compound & space group & theory & mass per unit volume [g/cc] & experiment \\
\hline
HgSe (mercury(II) selenide) & No. 63 & r²SCAN+D4 & 7.82 & HgSe (tiemannite, F-43m): density 8.3 g/cm³ \\